Simulation summary

Calculations on monoclinic PuScRb₂Te₄ (P2/m) with r2SCAN+rVV10 yield a total magnetic moment per atom of 0.00 μB per atom. With r2SCAN, we obtain for Sc4MgRu (P4/mmm) a total magnetic moment per atom of 0.00 μB per atom. With r2SCAN+U, we obtain for monoclinic PaCo₂K₃O₆ (C2/m) a total magnetic moment per atom of 0.50 μB per atom. With r2SCAN, we obtain for monoclinic YbP₂N₄ (Cc) a total magnetic moment per atom of 0.00 μB per atom. Calculations on monoclinic MoNaF₄ (P2₁/c) with r2SCAN+U yield a total magnetic moment per atom of 0.00 μB per atom. With r2SCAN+rVV10, we obtain for monoclinic C₈H₇CuF₃N₄O₄S (Cc) a total magnetic moment per atom of 0.00 μB per atom. With r2SCAN+U+rVV10, we obtain for monoclinic CoTl₄Br₆ (Cc) a total magnetic moment per atom of 0.27 μB per atom. With r2SCAN+rVV10, we obtain for monoclinic C₄H₁₆Ga₂MnN₄S₄ (C2/c) a total magnetic moment per atom of 0.00 μB per atom. With r2SCAN+U, we obtain for trigonal TcNpBaO₆ (P312) a total magnetic moment per atom of 0.00 μB per atom. Calculations on rhombohedral Bi₂Nb₃Ti₃ (R32) with r2SCAN yield a total magnetic moment per atom of 0.20 μB per atom. With r2SCAN+rVV10, we obtain for EuMg5Sb4 (P-3m1) a total magnetic moment per atom of 0.70 μB per atom. With r2SCAN+rVV10, we obtain for monoclinic CrN₂Se₂ (C2/m) a total magnetic moment per atom of 0.00 μB per atom. With r2SCAN, we obtain for BiRu2O6 (P-31m) a total magnetic moment per atom of 0.00 μB per atom. With r2SCAN, we obtain for hexagonal Co₆ScSi₄ (P6̄m2) a total magnetic moment per atom of 0.02 μB per atom. With r2SCAN, we obtain for orthorhombic YbLa₃O₄Se₃ (Amm2) a total magnetic moment per atom of 0.00 μB per atom. With r2SCAN, we obtain for GdCo4B4 (P42/nmc) a total magnetic moment per atom of 1.07 μB per atom. With r2SCAN+rVV10, we obtain for trigonal TcNaRbBr₆ (P3̄1c) a total magnetic moment per atom of 0.00 μB per atom. Calculations on monoclinic TiFeBi₂O₆ (P2₁/c) with r2SCAN+U yield a total magnetic moment per atom of 0.00 μB per atom. With r2SCAN+U, we obtain for orthorhombic Am₂MnSbO₇ (Imma) a total magnetic moment per atom of 1.45 μB per atom. Calculations on monoclinic PuTlNa₂Br₈ (P2/m) with r2SCAN+rVV10 yield a total magnetic moment per atom of 0.00 μB per atom. Calculations on monoclinic V₂MnTl₂Te₆ (C2/m) with r2SCAN+rVV10 yield a total magnetic moment per atom of 0.65 μB per atom. With r2SCAN+U, we obtain for monoclinic MnNaF₄ (P2₁/c) a total magnetic moment per atom of 0.67 μB per atom. With r2SCAN+U, we obtain for monoclinic CaMn₂P₂O₈ (C2/c) a total magnetic moment per atom of 0.00 μB per atom. Calculations on trigonal VMgAgCl₆ (P3̄1c) with r2SCAN+U yield a total magnetic moment per atom of 0.00 μB per atom.